rhombohedral K2BaSrI6 (space group R3, No. 146), ε_biax = -1.5% in the (0001) plane, all other strains zero by r2SCAN0 -> calculated band gap Eg 6.2 eV
YMg2SbO6 (space group R3) by AM05 (remark: doubtful: it includes the strain energy of another functional's geometry) -> heat of formation -2.5 eV atom⁻¹